DFT results

La2ScPd4Sn3 [P-4m2]
functional: r2SCAN
La 5d projected DOS at the Fermi level (states/eV per La atom): 1.12
La 4f projected DOS at the Fermi level (states/eV per La atom): 0.093
Sc 3d projected DOS at the Fermi level (states/eV per Sc atom): 1.08
Pd 4d projected DOS at the Fermi level (states/eV per Pd atom): 0.28
Sn 5s projected DOS at the Fermi level (states/eV per Sn atom): 0.028
Sn 5p projected DOS at the Fermi level (states/eV per Sn atom): 0.61

La2Ir2Pt2P3 [I-4m2]
functional: r2SCAN
N(EF) with SOC: 0.42 per eV per atom
cohesive energy with SOC: 5.78 eV atom⁻¹

KTlTe5 [Cm]
functional: r²SCAN+rVV10
R at λ = 450 nm: 50 %
R at λ = 550 nm: 48 %
R at λ = 633 nm: 49 %
R at λ = 650 nm: 50 %

Ba2In5As5 [Pnma]
functional: r²SCAN+rVV10
rigidity modulus: 28.3 GPa
E-modulus: 70.7 GPa
Poisson's ratio ν: 0.25
density ρ: 5.98 g/cm³
bulk modulus B: 46.8 GPa
universal elastic anisotropy index: 0.15